clean GaAs(001)-c(4×4)β, neutral Se atom on As's site, 1.28 nm² cell | r2SCAN+rVV10 (remark: the dopant has lost some of that site's bonds) | mean length of the Se atom's bonds to the host (in the second atomic layer (a fourfold site next to two anions)): 2.51 Å | mean length of the Se atom's bonds to the host (in the second atomic layer (a threefold site next to one anion)): 2.42 Å